Calculated properties

Formula & Symmetry & Case & Method & Remark & Result \\
\hline
PbIn$_{2}$S$_{4}$ & Pnma, #62 & - & HSE06 with spin-orbit coupling & - & excess of the least direct gap over the band gap by HSE06 with spin-orbit coupling 0.36 eV; narrowing of HSE06's band gap by spin-orbit coupling 0.15 eV \\
Hg$_{2}$BeTe$_{3}$ & Imm2, #44 & - & r2SCAN+rVV10 & - & flatness of the equilibrium shape 1.02 \\
Cu$_{2}$ZnSnTe$_{2}$Se$_{2}$ & C2, #5 & H interstitial defect & r2SCAN+rVV10, against HSE06's band edges & - & formation energy of interstitial H⁺ at the valence-band top 1.33 eV \\
ScFe$_{10}$Si$_{2}$ & Immm, #71 & - & r²SCAN & - & density 6.74 g/cm³; energy above competing phases 32 meV/atom; cohesive energy 4.81 eV/atom; states at Fermi level 0.54 per eV per atom \\
Ca$_{2}$MnTaO$_{6}$ & P2$_{1}$/m, #11 & - & r2SCAN+U & - & bulk modulus 160 GPa \\
BaPtAs & P213 & (210) surface & r²SCAN & - & adsorption energy of H by r2SCAN -0.129 eV; adsorption energy of CO by r2SCAN -1.14 eV; adsorption energy of H less that of CO by r2SCAN 1.01 eV \\
Sb2Se & P-3m1 & - & HSE & without spin-orbit coupling & calculated band gap 0.0 eV \\
CdZn$_{2}$Te$_{3}$ & Cc, #9 & neutral Zn vacancy & r²SCAN & - & change of the net moment by a vacancy 0.00 μB \\
CuNiCr$_{2}$O$_{8}$ & P$\bar{1}$, #2 & - & r2SCAN+U+rVV10 & - & energy of formation -1.4 eV/atom \\
ScGaO$_{3}$ & C2/m, #12 & (100) facet, slab: large & the study of adsorption in HSE06+D4 (starting from r2SCAN's structures) & - & adsorption energy of OH by HSE06+D4 2.17 eV \\
Rb8Li8Mg7CoO16 & Cm & - & r²SCAN & - & density 3.67 g/cm³; energy above competing phases 27 meV/atom; cohesive energy 4.04 eV/atom \\
LiNiMnO4 & Imma & (211) surface & r²SCAN & - & surface energy 1.4 J/m2 \\
SD-Li$_{2}$PO$_{2}$N & - & - & r2SCAN+rVV10 & - & volume 9 Å³/atom \\
In$_{15}$IrSe$_{16}$S$_{8}$ & Cm, #8 & - & r2SCAN+rVV10 & - & energy of formation -0.5 eV/atom \\
Mg$_{5}$Au$_{2}$ & Ibam, #72 & - & r²SCAN & - & energy of formation -0.5 eV/atom \\
wolframite-type ScNbO4 & P2/c & interstitial As & r²SCAN & - & change of the cell's net moment with one As atom added 1 μB \\